formula & space group & theory & result \\
\hline
Na$_2$LiBN$_2$ & C2/m & r²SCAN & density-of-states mass of conduction electrons 0.52 mₑ; conduction band effective density of states N$_c$ at room temperature 9.3e+18 per cm³; energy separation to the next conduction band 1.95 eV; hole mass 2.1 mₑ; m*$_{DOS}$,h 2.7 mₑ; N$_v$ at room temperature 1.1e+20 per cm³ \\
δ-K$_3$AlF$_6$ & - & r²SCAN & density-of-states mass of conduction electrons 0.56 mₑ; conduction band effective density of states N$_c$ at room temperature 1e+19 per cm³; energy separation to the next conduction band 2.66 eV; hole mass 9.3 mₑ; m*$_{DOS}$,h 25 mₑ; N$_v$ at room temperature 3.1e+21 per cm³ \\
NH$_4$V(NH$_3$)O(PO$_4$) & P2$_1$ & r2SCAN+U+rVV10 & density-of-states mass of conduction electrons 14 mₑ; conduction band effective density of states N$_c$ at room temperature 1.3e+21 per cm³; spacing of the two lowest conduction bands in the spin channel of the CBM 0.00 eV; spin splitting between the conduction band edges 0.72 eV; hole mass 29 mₑ; m*$_{DOS}$,h 14 mₑ \\
C$_{15}$H$_{12}$N$_2$O$_6$ & P$\bar{1}$ & r2SCAN+rVV10 & density-of-states mass of conduction electrons 8.7 mₑ; conduction band effective density of states N$_c$ at room temperature 6.4e+20 per cm³; energy separation to the next conduction band 0.01 eV; hole mass 17 mₑ; m*$_{DOS}$,h 9.6 mₑ; N$_v$ at room temperature 7.5e+20 per cm³ \\